When an O vacancy with added F (charge +1; 1.0 Å into the amorphous SiO2 from the interface at the Ga face (0001) of GaN; nearest its centre are F at 0.0 Å, Si at 1.7 Å and Ga at 2.1 Å) in a stack of SiO$_{2}$ on polar GaN surfaces is calculated with PBEsol on HSE06 geometries (remark: atoms' shifts narrowly missed their lab check; one small model of the interface), the initial-state Ga 2p binding-energy shift caused by the defect (one atom 3.1 Å from the defect's centre) is 0.85 eV, the initial-state O 1s binding-energy shift caused by the defect (one atom 3.2 Å from the defect's centre) is 0.41 eV, the initial-state Ga 2p binding-energy shift caused by the defect (one atom 3.2 Å from the defect's centre) is 0.46 eV, the initial-state Ga 2p binding-energy shift caused by the defect (one atom 3.5 Å from the defect's centre) is 0.69 eV, the initial-state N 1s binding-energy shift caused by the defect (one atom 3.6 Å from the defect's centre, the lower in value of 2 sorts there) is 0.49 eV and the initial-state N 1s binding-energy shift caused by the defect (one atom 3.6 Å from the defect's centre, the higher in value of 2 sorts there) is 0.59 eV.